Simulation summary

Q: What does r2SCAN+rVV10 give for NaTlSr2I6 (space group R3)?
A: The EFG tensor eigenvalue Vzz for Na is 0.045 ×10²¹ V/m², the η of the EFG at Na is 0.00, the abs(CQ) for Na is 0.112 MHz, the max. NQR freq. (Na) is 0.056 MHz, the EFG tensor eigenvalue Vzz for Tl is 2.96 ×10²¹ V/m² and the η of the EFG at Tl is 0.00.

Q: What does r2SCAN+U give for TaMnCa2O6 (space group P21/c)?
A: The EFG tensor eigenvalue Vzz for Ca is -2.28 ×10²¹ V/m², the η of the EFG at Ca is 0.64, the abs(CQ) for Ca is 2.25 MHz, the max. NQR freq. (Ca) is 0.462 MHz, the EFG tensor eigenvalue Vzz for Mn is 6.22 ×10²¹ V/m² and the η of the EFG at Mn is 0.06.

Task: estimate the r2SCAN+rVV10 result for K2HAt (space group Pnma).
Answer: EFG tensor eigenvalue Vzz for H 0.034 ×10²¹ V/m², η of the EFG at H 0.24, abs(CQ) for H 0.0023 MHz, max. NQR freq. (H) 0.0019 MHz, EFG tensor eigenvalue Vzz for At -5.38 ×10²¹ V/m² and η of the EFG at At 0.37

Q: What does r²SCAN give for PdNiSe (space group Pnma)?
A: The EFG tensor eigenvalue Vzz for Ni is -2.62 ×10²¹ V/m², the η of the EFG at Ni is 0.30, the abs(CQ) for Ni is 10.3 MHz, the max. NQR freq. (Ni) is 5.21 MHz, the EFG tensor eigenvalue Vzz for Se is 6.31 ×10²¹ V/m² and the η of the EFG at Se is 0.13.

Task: estimate the r²SCAN result for Cu3CaSr (space group Cmcm).
Answer: EFG tensor eigenvalue Vzz for Sr -3.12 ×10²¹ V/m², η of the EFG at Sr 0.03, abs(CQ) for Sr 23.0 MHz, max. NQR freq. (Sr) 3.84 MHz, EFG tensor eigenvalue Vzz for Ca -0.94 ×10²¹ V/m² and η of the EFG at Ca 0.06

Task: estimate the r²SCAN result for MnFe2PtN (space group P4/mmm).
Answer: EFG tensor eigenvalue Vzz for N 0.13 ×10²¹ V/m², η of the EFG at N 0.00, abs(CQ) for N 0.065 MHz and max. NQR freq. (N) 0.049 MHz

Q: What does r²SCAN give for GaNiMn6N2 (space group Fm-3m)?
A: The EFG tensor eigenvalue Vzz for Mn is -5.95 ×10²¹ V/m², the η of the EFG at Mn is 0.70, the abs(CQ) for Mn is 47.5 MHz, the max. NQR freq. (Mn) is 13.2 MHz, the EFG tensor eigenvalue Vzz for Ni is 0.00 ×10²¹ V/m² and the EFG tensor eigenvalue Vzz for Ga is 0.00 ×10²¹ V/m².

Q: What does r²SCAN give for ZnPdO3 (space group R-3)?
A: The EFG tensor eigenvalue Vzz for Zn is 3.60 ×10²¹ V/m², the η of the EFG at Zn is 0.00, the abs(CQ) for Zn is 10.6 MHz, the max. NQR freq. (Zn) is 3.19 MHz, the EFG tensor eigenvalue Vzz for O is -11.6 ×10²¹ V/m² and the η of the EFG at O is 0.21.

Task: estimate the r²SCAN result for CuRhNiTa (space group I-4m2).
Answer: EFG tensor eigenvalue Vzz for Ta -4.57 ×10²¹ V/m², η of the EFG at Ta 0.00, abs(CQ) for Ta 350 MHz, max. NQR freq. (Ta) 75.0 MHz, EFG tensor eigenvalue Vzz for Ni 0.85 ×10²¹ V/m² and η of the EFG at Ni 0.00

Q: What does r²SCAN give for Hf2TaRh5 (space group Pbam)?
A: The EFG tensor eigenvalue Vzz for Hf is -3.24 ×10²¹ V/m², the η of the EFG at Hf is 0.28, the abs(CQ) for Hf is 264 MHz, the max. NQR freq. (Hf) is 56.1 MHz, the EFG tensor eigenvalue Vzz for Ta is 14.9 ×10²¹ V/m² and the η of the EFG at Ta is 0.43.

Task: estimate the r²SCAN result for Al6GaTi2 (space group C2/m).
Answer: EFG tensor eigenvalue Vzz for Ti -2.31 ×10²¹ V/m², η of the EFG at Ti 0.55, abs(CQ) for Ti 13.8 MHz, max. NQR freq. (Ti) 2.86 MHz, EFG tensor eigenvalue Vzz for Ga 9.71 ×10²¹ V/m² and η of the EFG at Ga 0.11

Q: What does r²SCAN give for CoNi2Ge (space group I4/mmm)?
A: The EFG tensor eigenvalue Vzz for Co is 0.54 ×10²¹ V/m², the η of the EFG at Co is 0.00, the abs(CQ) for Co is 5.48 MHz, the max. NQR freq. (Co) is 1.17 MHz, the EFG tensor eigenvalue Vzz for Ge is -0.32 ×10²¹ V/m² and the η of the EFG at Ge is 0.00.

Task: estimate the r²SCAN result for GaZnY (space group P63/mmc).
Answer: EFG tensor eigenvalue Vzz for Y -1.98 ×10²¹ V/m², η of the EFG at Y 0.00, EFG tensor eigenvalue Vzz for Zn 7.30 ×10²¹ V/m², η of the EFG at Zn 0.00, abs(CQ) for Zn 21.5 MHz and max. NQR freq. (Zn) 6.46 MHz

Q: What does r²SCAN give for Ru2BaGe2B (space group P4/mmm)?
A: The EFG tensor eigenvalue Vzz for Ba is -8.52 ×10²¹ V/m², the η of the EFG at Ba is 0.00, the abs(CQ) for Ba is 48.6 MHz, the max. NQR freq. (Ba) is 24.3 MHz, the EFG tensor eigenvalue Vzz for Ru is -3.75 ×10²¹ V/m² and the η of the EFG at Ru is 0.87.

Task: estimate the r²SCAN result for Zr2CoZn (space group P4/mmm).
Answer: EFG tensor eigenvalue Vzz for Zr -0.46 ×10²¹ V/m², η of the EFG at Zr 0.00, abs(CQ) for Zr 1.94 MHz, max. NQR freq. (Zr) 0.581 MHz, EFG tensor eigenvalue Vzz for Co -1.75 ×10²¹ V/m² and η of the EFG at Co 0.00

Q: What does r2SCAN+rVV10 give for Cu2GeTe2Se (space group Cmc21)?
A: The EFG tensor eigenvalue Vzz for Cu is 1.57 ×10²¹ V/m², the η of the EFG at Cu is 0.19, the abs(CQ) for Cu is 8.37 MHz, the max. NQR freq. (Cu) is 4.21 MHz, the EFG tensor eigenvalue Vzz for Ge is -7.77 ×10²¹ V/m² and the η of the EFG at Ge is 0.74.

Task: estimate the r2SCAN+rVV10 result for CsTlTiSe3 (space group C2/m).
Answer: EFG tensor eigenvalue Vzz for Ti 4.38 ×10²¹ V/m², η of the EFG at Ti 0.22, abs(CQ) for Ti 26.1 MHz and max. NQR freq. (Ti) 5.57 MHz

Q: What does r²SCAN give for AuAg2IrBa8 (space group P2/m)?
A: The EFG tensor eigenvalue Vzz for Ag is 2.43 ×10²¹ V/m² and the η of the EFG at Ag is 0.72.

Q: What does r2SCAN+rVV10 give for BiTlBr4 (space group C2/c)?
A: The EFG tensor eigenvalue Vzz for Tl is 5.47 ×10²¹ V/m², the η of the EFG at Tl is 0.92, the EFG tensor eigenvalue Vzz for Bi is -2.82 ×10²¹ V/m², the η of the EFG at Bi is 0.95, the abs(CQ) for Bi is 28.8 MHz and the max. NQR freq. (Bi) is 4.43 MHz.

Task: estimate the r²SCAN result for NbFe2Pd6 (space group C2/m).
Answer: EFG tensor eigenvalue Vzz for Nb -2.70 ×10²¹ V/m², η of the EFG at Nb 0.80, abs(CQ) for Nb 20.9 MHz, max. NQR freq. (Nb) 3.29 MHz, EFG tensor eigenvalue Vzz for Fe -2.62 ×10²¹ V/m² and η of the EFG at Fe 0.42

Task: estimate the r2SCAN+U result for NiSb2O4 (space group P42/mbc).
Answer: EFG tensor eigenvalue Vzz for Ni 3.95 ×10²¹ V/m², η of the EFG at Ni 0.05, abs(CQ) for Ni 15.5 MHz, max. NQR freq. (Ni) 7.73 MHz, EFG tensor eigenvalue Vzz for Sb -38.3 ×10²¹ V/m² and η of the EFG at Sb 0.15

Q: What does r²SCAN give for Y2CuSn (space group P21/m)?
A: The EFG tensor eigenvalue Vzz for Cu is 6.60 ×10²¹ V/m², the η of the EFG at Cu is 0.28, the abs(CQ) for Cu is 35.1 MHz, the max. NQR freq. (Cu) is 17.8 MHz, the EFG tensor eigenvalue Vzz for Sn is -2.63 ×10²¹ V/m² and the η of the EFG at Sn is 0.44.

Task: estimate the r2SCAN+rVV10 result for Tl2AgVSe4 (space group Fddd).
Answer: EFG tensor eigenvalue Vzz for Tl -4.09 ×10²¹ V/m², η of the EFG at Tl 0.60, EFG tensor eigenvalue Vzz for Ag -4.82 ×10²¹ V/m², η of the EFG at Ag 0.37, EFG tensor eigenvalue Vzz for V 2.53 ×10²¹ V/m² and η of the EFG at V 0.33

Task: estimate the r²SCAN result for Ga2FeLa (space group Cmcm).
Answer: EFG tensor eigenvalue Vzz for La 9.00 ×10²¹ V/m², η of the EFG at La 0.36, abs(CQ) for La 44.8 MHz, max. NQR freq. (La) 9.48 MHz, EFG tensor eigenvalue Vzz for Fe -3.72 ×10²¹ V/m² and η of the EFG at Fe 0.71